{"formula": "zinc-blende GaN", "sg": "F-43m, #216", "case": "(001) plane strained biaxially by -1.2%", "xc": "r2SCAN", "computed band gap [eV]": 2.21, "experimental value": "unstrained GaN (zincblende, F-43m): band gap = 3.3 eV (extrapolated to 0 K)"}
{"formula": "Ge5SiN8", "sg": "F-43m, #216", "xc": "PET-OMat-S (machine-learned potential)", "formation energy [eV per atom]": -0.12}
{"formula": "CaZrO3", "sg": "Cm, #8", "case": "(010) plane strained biaxially by -1.6%", "xc": "PBE", "remark": "doubtful", "hole mass (harmonic mean over directions) [m_e]": 2.872}
{"formula": "Ba2PbGeF12", "sg": "C2/m, #12", "case": "uniaxial [010] strain of -4.5%", "xc": "PBEsol", "remark": "doubtful", "hole mass (harmonic mean over directions) [m_e]": 3.485}